Computed values

Compound; System; Theory; Remark; Transition level above valence band of monolayer MoS2 (+2/+1) [eV]
an O vacancy near the interface of amorphous HfO2 on monolayer MoS2; 4.3 Å into the amorphous HfO2 from interface 2, at a site bonded to 4 Hf; HISS; "one site in one model; one charge is only metastable; includes a wider rearrangement of the stack; not converged with the cell's size; a lower structure may be missing; the same calculation in HSE06 missed its lab check"; 3.67